Computed values

Within r2SCAN, a neutral Se vacancy defect (Vac_Se) in sodium chromium selenide NaCrSe₂ [P3̄m1] (36-atom cell) is found to have a mean outward shift of the defect site's first shell of neighbours of 0.117 Å and a largest shift of a host atom of 0.124 Å.
Within r2SCAN, a neutral Ca vacancy in CaMgCu [P4/nmm] (48-atom cell) is found to have a mean outward shift of the defect site's first shell of neighbours of -0.018 Å and a largest shift of a host atom of 0.143 Å.
Within r2SCAN, a neutral Mo vacancy defect (Vac_Mo) (site 1 of 2) in hafnium titanium molybdenum nitride HfTiMo₂N₂ [Pm] (24-atom cell) is found to have a mean outward shift of the defect site's first shell of neighbours of 0.117 Å and a largest shift of a host atom of 0.160 Å.
A neutral In-on-Au antisite defect (In_Au) (8-fold site) in intermetallic Ca₃Au₄Zn₂In₂ [P3̄m1] (33-atom cell) was studied in r2SCAN, where its mean outward shift of the defect site's first shell of neighbours equals 0.107 Å and its largest shift of a host atom equals 0.206 Å.
A neutral S vacancy defect (Vac_S) (3-fold site) in barium lanthanum copper sulfide Ba₂LaCu₅S₆ [C2/m] (42-atom cell) was studied in PBEsol, where its mean outward shift of the defect site's first shell of neighbours equals -0.498 Å and its largest shift of a host atom equals 1.962 Å.
A neutral Ge vacancy defect (Vac_Ge) (4-fold site) in GeS [Amm2] (24-atom cell) was studied in r2SCAN+rVV10, where its mean outward shift of the defect site's first shell of neighbours equals 0.132 Å and its largest shift of a host atom equals 0.337 Å.
A neutral Pb-on-Sn antisite in Sr2PbSnO6 [P21/c] (40-atom cell) was studied in r2SCAN, where its mean outward shift of the defect site's first shell of neighbours equals 0.077 Å and its largest shift of a host atom equals 0.106 Å.
Within r2SCAN, a neutral Ni vacancy defect (Vac_Ni) in intermetallic NiAl₇ [Fm3̄m] (64-atom cell) is found to have a mean outward shift of the defect site's first shell of neighbours of 0.065 Å and a largest shift of a host atom of 0.065 Å.
A neutral Al-on-P antisite defect (Al_P) (site 2 of 4) in Ga₂AlNP₂ [Cm] (36-atom cell) was studied in r2SCAN, where its mean outward shift of the defect site's first shell of neighbours equals 0.109 Å and its largest shift of a host atom equals 0.172 Å.
Within r2SCAN, a neutral W vacancy in Ta3W2Mo4 [P-3m1] (36-atom cell) (remark: doubtful: the result may have an error that comes from the set-up or the analysis) is found to have a mean outward shift of the defect site's first shell of neighbours of -0.007 Å.
Within r2SCAN, a neutral Zn-on-Rh antisite defect (Zn_Rh) in intermetallic RhCu₂Zn₅ [C2/m] (32-atom cell) is found to have a mean outward shift of the defect site's first shell of neighbours of 0.027 Å and a largest shift of a host atom of 0.041 Å.
A neutral B vacancy defect (Vac_B) in BSiPN₄ [R3] (56-atom cell) was studied in HSE06, where its mean outward shift of the defect site's first shell of neighbours equals 0.116 Å and its largest shift of a host atom equals 0.235 Å.
A neutral Ge vacancy (site 3 of 9) in Sn7Ge9 [P3m1] (48-atom cell) was studied in r2SCAN, where its mean outward shift of the defect site's first shell of neighbours equals -0.447 Å and its largest shift of a host atom equals 0.604 Å.
A neutral Ag vacancy defect (Vac_Ag) in silver technetium iodide Ag₂TcI₆ [R3̄] (36-atom cell) was studied in r2SCAN+rVV10, where its mean outward shift of the defect site's first shell of neighbours equals -0.044 Å and its largest shift of a host atom equals 0.111 Å.
Within r2SCAN, a neutral Pt vacancy in Co2Pt [Pnma] (24-atom cell) is found to have a mean outward shift of the defect site's first shell of neighbours of -0.073 Å and a largest shift of a host atom of 0.116 Å.
Within r2SCAN, a neutral P vacancy (site 2 of 4) in InAlPSb [Cm] (32-atom cell) is found to have a mean outward shift of the defect site's first shell of neighbours of 0.022 Å and a largest shift of a host atom of 0.699 Å.